DFT results

With HSE06 ΔSCF on r2SCAN geometries, we obtain for the Cdᵢ defect in diamond cubic Si (charge +2, atom: Si with 4 Si at 2.33 to 2.47 Å and 1 Cd at 2.54 Å, 2.5 Å from the defect) (remark: such values missed their lab check; one k-point can split like atoms by about 0.3 eV; the frozen core may make Si's shifts 10 to 20% too large) a core-level Si 2p binding-energy shift (relative to the perfect crystal) of 1.03 eV.
With r2SCAN ΔSCF on HSE06 geometries, we obtain for a Si atom (bonded to 3 Si at 2.35 to 2.39 Å; 3.7 Å from the defect's centre; 8.9 Å into the Si from the interface) at a Si vacancy (charge -2; 8.8 Å into the Si from the interface) in a stack of atomistic model 3 of SiO₂ on the (001) surface of silicon (remark: atoms' shifts narrowly missed their lab check; one small model of the interface; the carrier is trapped on other atoms nearby; the frozen core made Si's shifts 12% too large in test molecules; not converged with the cell's size) a core-level Si 2p binding-energy shift (relative to the same atom without the defect) of -1.35 eV.
Calculations on a Si atom (bonded to 3 C at 1.91 to 2.07 Å; 0.0 Å from the defect's centre; 0.6 Å into the 4H-SiC from the interface) at a Si dangling bond (backed by three C) (charge -1; 0.6 Å into the 4H-SiC from the interface) in a stack of SiO₂ on (11-20)-oriented SiC (4H polytype) with PBEsol ΔSCF on HSE06 geometries (remark: atoms' shifts narrowly missed their lab check; one small model of the interface; the frozen core made Si's shifts 12% too large in test molecules) yield a core-level Si 2p binding-energy shift (relative to the same atom without the defect) of -1.76 eV, an initial-state part of the Si 2p shift (relative to the same atom without the defect) of -1.35 eV and a final-state (screening) part of the Si 2p shift (relative to the same atom without the defect) of -0.41 eV.